Simulation summary

Task: estimate the MACE-MPA-0 (machine-learned potential) result for LiNaH₆Si₄O₁₂ (Cc).
Answer: bulk modulus 39 GPa

Task: estimate the DFT-PBEsol result for HgZnCdMgS₄ (I4̄).
Answer: bulk modulus 64 GPa

Q: What does MACE-MPA-0+D3(BJ) (machine-learned potential) give for Ga₂In₃AsSb₄ (Imm2)?
A: The bulk modulus is 50 GPa.

Task: estimate the hybrid DFT (HSE06) result for Ga₃AlIn₂P₄As₂ (C2).
Answer: bulk modulus 76 GPa

Task: estimate the MACE-MPA-0 (machine-learned potential) result for SnMn₂Mg₃Br₁₈ (P1̄).
Answer: bulk modulus 17 GPa

Q: What does DFT-PBEsol give for Li₂HCl (R3̄m)?
A: The bulk modulus is 34 GPa.

Q: What does SevenNet-0+D3(BJ) (machine-learned potential) give for yttrium(III) selenide (C2/c)?
A: The bulk modulus is 45 GPa.

Task: estimate the DFT-PBEsol result for Ti₅Sc₃N₈ (R3̄m).
Answer: bulk modulus 266 GPa

Q: What does DFT-PBEsol give for PtRh₂Ir (R3̄m)?
A: The bulk modulus is 314 GPa.

Q: What does PET-OMat-S (machine-learned potential) give for GaNiFe₂ (I4/mmm)?
A: The bulk modulus is 145 GPa.

Task: estimate the PET-OMat-S (machine-learned potential) result for Zn₆Pt₃Sr₂ (P6̄2m).
Answer: bulk modulus 59 GPa

Q: What does MACE-MPA-0 (machine-learned potential) give for Cu₃Au₂ (Immm)?
A: The bulk modulus is 127 GPa.

Q: What does SevenNet-0+D3(BJ) (machine-learned potential) give for Mg2Cd5HgTe8 (Cm)?
A: The bulk modulus is 39 GPa.

Task: estimate the PET-OMat-S (machine-learned potential) result for Al₃NiPtRu (P4mm).
Answer: bulk modulus 178 GPa

Q: What does DFT-PBEsol give for CuHfNS (R-3m)?
A: The bulk modulus is 157 GPa.

Task: estimate the DFT (LDA) result for ordered Ba₀.₅Ca₀.₅Au (Fm3̄m).
Answer: bulk modulus 57 GPa